[r2SCAN+rVV10//rev-vdW-DF2] the reaction SiCl3* → SiCl2* + Cl* on Si-terminated CoSi2(111) (remark: not checked against measurements): energy of reaction with all species adsorbed separately = -0.09 eV
[rev-vdW-DF2//r2SCAN+rVV10] amorphous Si3N4 with 4.3 NH2 and 4.3 NH per nm², reaction N-H* + MoCl5 → N-MoCl4* + HCl at a full inhibitor layer of trichloro(propyl)silane (bound by Si(nPr)Cl3 + H* → SiC3H7Cl2* + HCl; 2.6 per nm²), 1.16 nm² cell (remark: not checked against measurements; from a constrained structure, not a true saddle; its edge-sharing tetrahedra may be unusually reactive; one patch of a glass that a learned potential made; the slab has a lower form): ΔE‡ relative to the separated reactants = 1.23 eV, activation barrier from the adsorbed state = 1.90 eV, shift of the transition-state energy by the inhibitor, inhibited less uninhibited surface, each at its best site = 2.07 eV
[ωB97M-V//ωB97X-D3(BJ)] gas-phase protolysis Mo(CH2CHCH2)Cp(CO)2 + CH3OH → Mo(CH3O)Cp(CO)2 + CH3CHCH2 (remark: this method missed its lab check on transition metals' reaction enthalpies): molar reaction enthalpy ΔrH at T = 298 K = 49.5 kJ mol⁻¹, Gibbs free energy change for the reaction at 100 °C and 1 bar = 38.2 kJ mol⁻¹, Gibbs free energy change for the reaction at 200 °C and 1 bar = 35.5 kJ mol⁻¹, Gibbs free energy change for the reaction at 300 °C and 1 bar = 32.9 kJ mol⁻¹, Gibbs free energy change for the reaction at 400 °C and 1 bar = 30.3 kJ mol⁻¹
[DFT (r2SCAN)] Mo2C (Pbcn), Ru migration by the vacancy mechanism, on Mo's site, paired with a vacancy of Mo, axes a < c < b (remark: not checked against measurements; a lower path may be missing; activation energies built on it missed their lab check): migration energy along [001] = 2.71 eV, upper-bound migration barrier for diffusion in the (010) plane = 2.86 eV, upper bound on the migration barrier for three-dimensional diffusion = 2.87 eV, maximum saddle-point energy of the dopant-moving jumps, with the lowest dopant–vacancy pair as zero = 2.71 eV
[harmonic transition-state theory on rev-vdW-DF2] bond scission in MoO2Br2* yielding MoO2Br* + Br* on hexagonal MoSi2(10-11) terminated by Si atoms (remark: this method missed its lab check on barriers): lg(k_fwd/s⁻¹) at 200 °C = 11.9, lg(k_fwd/s⁻¹) at 300 °C = 12.0, lg(k_fwd/s⁻¹) at 400 °C = 12.0, log10 of the reaction probability per gas-surface collision at 300 °C = 0.0
[harmonic transition-state theory on r2SCAN+rVV10//rev-vdW-DF2] OSiO* → SiO* + O* on the Al-terminated Al3Ta(110) surface (remark: the same calculation in rev-vdW-DF2 missed its lab check on barriers; the surface itself rearranges; only an estimate, as no saddle converged): lg(k_fwd/s⁻¹) at 200 °C = 5.3, lg(k_fwd/s⁻¹) at 300 °C = 6.6, lg(k_fwd/s⁻¹) at 400 °C = 7.6, base-10 logarithm of the per-site reverse rate constant in s⁻¹ at 300 °C and unit coverages = 13.0
[r2SCAN on HSE06 geometries] InGaZnO4 (P2/m), Mn on Ga's site, Ga and Zn ordered in rows, charge +2, spin 1, about Cs symmetry, nucleus: Mn with 5 O at 1.67 to 2.09 Å, part of the defect and with the most spin (remark: transition-metal guests' couplings missed their lab check; the orbital term is left out, and may be large): ⁵⁵Mn isotropic hyperfine coupling constant = -96.1 MHz, A_aniso(⁵⁵Mn) (A∥ = A_iso + 2A_aniso) = 47.7 MHz
[scalar-relativistic r2SCAN] neutral Na atom interacting with a second neutral Na atom in vacuum, lowest state found, φ defined by V(r) = (Z_1Z_2e²/4πε_0r)φ(r) (remark: not checked against measurements): screening function at an interatomic distance of 2.4 Å = -0.000255, screening function at an interatomic distance of 2.6 Å = -0.000598
[DD-PBE0 on HSE06 geometries] β-gallium oxide, O self-interstitial next to Si incorporated on the Ga sublattice (O_i–Si_Ga), charge 0, spin 1/2, on the Ga site with 4 O at a mean 1.84 Å, about C1 symmetry, nucleus: O with 1 Si at 1.76 Å, 2 Ga at 1.92 to 2.02 Å and 1 O at 2.01 Å, 2.01 Å from the atom with the most spin (remark: this charge is never the stable one; the sign means little, as η is near 1): ¹⁷O quadrupolar coupling constant CQ = -2.29 MHz
[r2SCAN + harmonic transition-state theory] Si3≡Si• dangling bond near the Al2O3/Si(001) interface, 0.9 Å into the Si from interface 1, the upper (001) face of Si against Al2O3, total charge 0, reaction: Si• + H2 → Si-H + H (remark: one path at one site in one model; the bonds that change differ from those named; the released atom ends up bonded, not free; only H's modes are counted; no tunnelling; the same calculation in HSE06 missed its lab check): hydrogen/deuterium rate ratio of the forward reaction at 125 °C = 3.8, hydrogen/deuterium rate ratio of the forward reaction at 400 °C = 2.6, factor by which the reverse reaction is faster with hydrogen than with deuterium at 125 °C = 3.9, factor by which the reverse reaction is faster with hydrogen than with deuterium at 400 °C = 2.3
[DFT (r2SCAN)] heavily doped GaAs (F-43m) with 3.12% substitution of Ga by C ([C] = 6.9×10²⁰ cm⁻³), periodic charge-neutral doping, pristine r2SCAN lattice constants, SOC not included (remark: not checked against measurements; its carriers are neither clearly free nor bound): energy shift of the top of the valence band on doping, with the cores of the host atoms lined up = -0.026 eV, remaining spectral weight at the top of the valence band = 97 %, C character of the VBM = 0.5 %
[r2SCAN+rVV10//rev-vdW-DF2] reaction Mo(C2H5)Cp2Cl* → Mo(C2H4)Cp2Cl* + H* on Mo(110) (remark: this method puts whole depositions too far uphill): energy of reaction with all species adsorbed separately = -1.26 eV
[B3LYP-D4/C-PCM with 12 explicit outer waters] aqueous [Ag(C3H2O4)(H2O)]⁻, T-shaped, singlet, ligand bound by 2 carboxyl O; ligand, in any protonation state: malonate: average Ag–O bond distance for coordinated carboxy groups = 2.461 Å, mean Ag–O(aqua) distance = 2.193 Å, number of H-bonds donated by the solute to the outer waters = 2, number of H-bonds accepted by the solute from the outer waters = 8
[HISS] V_O near the a-HfO2/a-InGaZnO4 interface, 6.7 Å into the amorphous InGaZnO4 from interface 2, total charge 0, reaction: the O vacancy + H2 → 2 H on its cations (remark: one path at one site in one model; may include a change elsewhere in the stack; not checked against measurements): saddle-point energy relative to the neutral site and H2 at infinite separation = 1.42 eV
[HSE06 on r2SCAN geometries] amorphous oxide of In and Ga in the atomic ratio 1:2, Ga atom (bonded to 4 O; 3.97 Å from the defect) at an O vacancy (charge +2; the missing O was bonded to 4 Ga; nearest metals Ga at 2.1 Å, Ga at 2.1 Å, Ga at 2.1 Å, Ga at 2.2 Å and Ga at 3.3 Å) (remark: such values missed their lab check; a learned potential made the glass): nuclear quadrupole coupling constant C_Q of ⁷¹Ga = -12.5 MHz
[transition-state theory on r2SCAN+rVV10] amorphous SiO2 with 4.1 OH per nm², MoCl5 adsorbed on a full inhibitor layer of butyltrihydroxysilane (bound by Si(nBu)(OH)3 + H* → SiC4H11O2* + H2O; 2.8 per nm²), 1.45 nm² cell, gas at 10 Pa (remark: not checked against measurements; one patch of a glass that a learned potential made; the slab has a lower form; with estimated vibrations): base-10 logarithm of the equilibrium fractional coverage of the intact adsorbate at 400 °C, without reactions = -5.3
[DFT (r2SCAN)] 4H-silicon carbide, H interstitial next to Be incorporated on the Si sublattice (H_i–Be_Si), 4H polytype, charge -1, nearly C3v symmetry, local vibrational mode: the highest of 4, mainly a stretch of C-H: mode kinetic energy fraction on the defect H = 0.94, fraction of the mode's kinetic energy on a C atom 1.07 Å from the defect's H atom = 0.06, polar angle θ of the displacement relative to c (defect H) = 1 °
[r2SCAN+rVV10] BCl3 adsorbed on amorphous Al2O3 with 7.2 F per nm², coverage 0.90 per nm², intact (remark: partly dissociated, with a bond stretched by over 18%; one small patch, and a learned potential made the glass; the surface is metastable, as it has a lower form; at best metastable, as a reacted form is lower in r2SCAN+rVV10; a bond of the surface opens): slab deformation energy = 2.04 eV, E_def(adsorbate) = 1.98 eV, interaction energy of adsorbate and substrate frozen in their adsorbed geometries = -5.55 eV, dispersion component of the adsorption energy from the nonlocal correlation functional = -0.21 eV, change in zero-point energy upon adsorption = 0.03 eV, harmonic wavenumber of the highest-frequency adsorbate mode = 1107 cm^-1
[r2SCAN+rVV10] bare (111) facet of bixbyite-structured In2O3, reaction In* + 3 HCl(g) + en(g) → In vacancy holding 3 H + InCl3(en)(g) (en = ethylenediamine) at a top In atom (originally bonded to 5 O), surface area of 1.78 nm² per cell (remark: not checked against measurements; the last uptake includes an O atom's return to its site): energy of the overall reaction per atom removed = -3.23 eV
[DFT (r2SCAN)] H_i near the SiO2/Si-strained Si0.75Ge0.25(001) interface, amorphous SiO2 layer, 2.0 Å away from interface 2, bonded to 1 oxygen when the charge is +1 and to 1 hydrogen when it is -1 (remark: one site in one model; shallow levels aren't counted; the defect moves or rebonds away from this site; its depth differs with its charge): q(EF = E_VBM), Si0.75Ge0.25 = 1 e, stable defect charge state at EF = EC of Si0.75Ge0.25 = -1 e
[LC-ωPBE-D3(BJ)/SMD//B3LYP-D4] oxidation of the Si–Si bond in the silicon cluster model SiH(SiH3)F-SiH3 by HO2⁻ in aqueous solution, 3 additional explicit water molecules, 1 M etchant, stepwise oxidation (remark: this method missed its lab check): ΔG of the reactant complex vs. separated reactants (25 °C) = 11.8 kJ mol⁻¹, G(first intermediate, adduct) − G(separated reactants) at 25 °C = 14.1 kJ mol⁻¹, Gibbs energy of the second transition state relative to the separated reactants (Si-O forms and Si-O breaks, 25 °C) = 20.3 kJ/mol, Gibbs energy of the second intermediate relative to the separated reactants (with the bond whole, 25 °C) = 11.4 kJ/mol, Gibbs energy of the third transition state relative to the separated reactants (Si-O forms and Si-O breaks, 25 °C) = 25.6 kJ/mol, G(INT3, adduct) − G(separated reactants) at 25 °C = -31.7 kJ mol⁻¹
[rev-vdW-DF2] loss of one Cl atom from adsorbed CH3Cl to the N/Ti-terminated TiN(100) surface, leaving CH3* and Cl* (remark: a structure isn't fully relaxed): C-Cl bond length in the transition state (breaking bond) = 2.53 Å, abs(ν_imag) at the TS, rigid slab = 232 cm^-1, net Bader charge of the adsorbate at the transition state = -0.64 e, E_ZPE(TS) − E_ZPE(IS) = -0.15 eV
[r2SCAN-D4//ωB97X-D3(BJ)] gaseous Sc(OMe)2⁻, singlet, anion of: dimethoxoscandium: ΔE_elec(triplet − singlet) = 0.27 eV
[HSE06 on r2SCAN geometries] In-Ga-Zn oxide (amorphous, 2:1:2 metal atomic ratio), O atom (bonded to 2 In and 1 Zn; to 3 In and 1 Zn without the defect; 3.32 Å from the defect) at an O vacancy (charge +2; the missing O was bonded to 3 In; nearest metals In at 2.2 Å, In at 2.9 Å, In at 3.0 Å, Zn at 3.1 Å and Ga at 3.6 Å) (remark: such values missed their lab check; a learned potential made the glass): ¹⁷O quadrupole coupling C_Q (eQV_zz/h) = -4.42 MHz